Calculated properties

Q: What does MACE-MPA-0 (machine-learned potential) give for CaY2SnO6 in R3?
A: The bulk elastic modulus is 125 GPa.

Task: estimate the r2SCAN+rVV10 result for Al4As3Sb in Pmm2 (-0.5% equibiaxial strain in (001)).
Answer: calculated band gap 1.08 eV

Q: What does PET-MAD-S 1.6+D3(BJ) (machine-learned potential) give for magnesium hexafluorotitanate in Fm-3m?
A: The softest optical mode frequency at q = 0 (negative if unstable) is -36.51 cm⁻¹.

Q: What does r²SCAN give for BaNi3Ag2 in P6/mmm (constrained to the BaPt3Ag2 lattice)?
A: The mean density of states in a window of roughly ±0.2 eV centred on EF is 0.497 states/eV per atom, the spin polarisation of the electronic states near the Fermi level is -45.32 % and the largest local spin magnetic moment μ_spin is 0.722 μB.

Task: estimate the SevenNet-l3i5 (machine-learned potential) result for FeCo4Mn in P3m1.
Answer: softest optical mode frequency at q = 0 (negative if unstable) 79.17 cm⁻¹

Task: estimate the LDA result for Li2InGaTe4 in I-4.
Answer: calculated minimum direct energy gap 1.619 eV

Q: What does HSE06 give for LiCuGa2SeS3 in P1?
A: The mean bond length at the S site for 4-fold coordination is 2.333 angstrom.

Task: estimate the GW (G0W0 from LDA) result for CsH2I in Pmmn (+1.6% equibiaxial strain in (001)).
Answer: calculated band gap 6.50 eV

Q: What does HSE06 give for Sc3PdN in I4/mcm (remark: doubtful: it includes the strain energy of another functional's geometry)?
A: The formation enthalpy is -1.27 eV/atom.

Q: What does PBEsol give for Y4In3GaSe2 in Pm ([010] axis strained uniaxially by +1.6%)?
A: The V/N is 24.1 Å³ per atom.

Q: What does r2SCAN+SOC give for TaNb5S6 in P-31m (+2% equibiaxial strain in (0001))?
A: The V/N is 15.9 Å³ per atom.

Task: estimate the PBEsol result for Ba2CaRuS6 in I4/m.
Answer: softest optical mode frequency at q = 0 (negative if unstable) -114.8 cm⁻¹

Task: estimate the PBEsol result for Ta3NbPt in Cm.
Answer: vL (polycrystal) 4.533 km/s, transverse wave speed cT in a polycrystalline solid 2.237 km/s and θD^el 290.6 K

Q: What does RS-DDH give for Ga2Se2S in Cm?
A: The calculated minimum direct energy gap is 1.859 eV.

Task: estimate the HSE06 result for KNaF2 in R-3m (remark: doubtful: it includes the strain energy of another functional's geometry).
Answer: formation enthalpy -2.53 eV/atom

Task: estimate the r²SCAN result for TaIr2Ni in P4/mmm.
Answer: mean density of states in a window of roughly ±0.2 eV centred on EF 0.768 states/eV per atom and average electron speed at the Fermi level 2.971 10⁵ m/s

Q: What does PBEsol give for BaCaAg2Te2F2 in P4mm (at 3 GPa)?
A: The softest optical mode frequency at q = 0 (negative if unstable) is 57.75 cm⁻¹, the mean high-frequency relative permittivity is 6.979 and the orientationally averaged refractive index in the long-wavelength limit is 2.642.

Q: What does HSE06 give for Cs4Sn3PbSb4 in P3m1 (under biaxial strain of -2.4% in the (10-10) plane, other dimensions fixed)?
A: The avg. NN distance rNN is 3.178 angstrom, the minimum distance from Pb to its nearest neighbors is 2.970 angstrom and the longest center-to-vertex distance in the Pb coordination polyhedron is 3.000 angstrom.

Task: estimate the r²SCAN result for cubic tetranickel nitride (-1.6% equibiaxial strain in (001)).
Answer: softest optical mode frequency at q = 0 (negative if unstable) 114.1 cm⁻¹

Q: What does LDA give for Ti4GeSi7 in P4mm?
A: The mean density of states in a window of roughly ±0.4 eV centred on EF is 0.813 states/eV per atom.

Q: What does BEEF-vdW give for La2InCu in Fm-3m?
A: The second-order elastic constant C44 is 17.82 GPa, the Poisson's ratio (Voigt–Reuss–Hill average) is 0.361, the vL (polycrystal) is 3.191 km/s, the transverse wave speed cT in a polycrystalline solid is 1.488 km/s and the θD^el is 162.4 K.

Task: estimate the PBEsol result for Hf2WNi in P4/mmm (constrained to the Ti2WNi lattice) (remark: without LO-TO splitting).
Answer: highest-frequency Γ mode without LO–TO splitting 222 cm⁻¹

Q: What does PBEsol give for scandium tantalate in C2/m?
A: The ε(0) is 17.4.

Task: estimate the PET-OMat-S (machine-learned potential) result for B19 WIr in Pmma (-1.5% biaxial strain in the (100) plane) (remark: without LO-TO splitting).
Answer: highest-frequency Γ mode without LO–TO splitting 193 cm⁻¹

Q: What does PBEsol+DMFT give for LuFeO3 in R-3c?
A: The largest screened d-shell local moment in the paramagnetic phase is 4.640 μB and the max. d-shell μ_inst is 4.673 μB.

Q: What does LDA give for CaMgLa2 in Pmm2?
A: The V/N is 30.6 Å³ per atom.

Q: What does PBEsol+D3(BJ) give for Mg4SSe2Te in R3m?
A: The harmonic average of the effective mass of holes over crystal directions is 0.473 m₀.

Q: What does PBEsol give for Zr2SiGeTeSe in Pmm2?
A: The V/N is 19.7 Å³ per atom.

Q: What does r²SCAN give for CaCd7O8 in P3m1?
A: The softest optical mode frequency at q = 0 (negative if unstable) is 46.09 cm⁻¹.

Task: estimate the HSE06 result for Heusler MnRh2Ge in Fm-3m.
Answer: formation enthalpy -0.79 eV/atom

Task: estimate the r²SCAN result for HfTaIn4 in P4/mmm (-2% equibiaxial strain in (001)).
Answer: (001) out-of-plane strain 0.975 %

Q: What does r²SCAN give for RbNaTeCl6 in P312 ([1-100] axis strained uniaxially by -2.4%)?
A: The calculated minimum direct energy gap is 3.442 eV.